DFT results

AlAs$_3$In$_2$ [I$\bar{4}$m2] by r2SCAN with spin–orbit coupling (remark: The undoped crystal's own electrons and holes change the coefficient by 10 μV/K or more up to 10¹⁸ per cm³ at 900 K, and the second set's often at heavier doping and lower temperature too. Those values hang on the gap, and on giving electrons and holes the same relaxation time. r2SCAN usually makes a gap too narrow. HSE06 gives these bands a gap of 1.03 eV) → equilibrium electron-hole pair density of the undoped crystal at 600 K 4e+15 per cm³, equilibrium electron-hole pair density of the undoped crystal at 900 K 1.1e+17 per cm³